rev-vdW-DF2 run on Zr3SeTe5 (space group P3m1) finished: volume = 29.0 Å³/atom
DFT-r2SCAN run on In4CuAg3Te8 (space group P-4) finished: volume = 33.1 Å³/atom